[r²SCAN+rVV10] bare (001) surface of C54-TiSi2, B atom (bonded to 3 C, and to Si of the surface) of intact adsorbed BMe3, at a coverage of 0.64/nm² (remark: the thin slab distorts; the surface is metastable, as it has a lower form; a bond of the surface opens): min. B-C bond distance = 1.62 angstrom, longest B–C bond length = 1.64 angstrom, d(B–Si_surf) = 2.15 angstrom, height above the topmost non-hydrogen atom of the adsorbate-free surface = 1.9 angstrom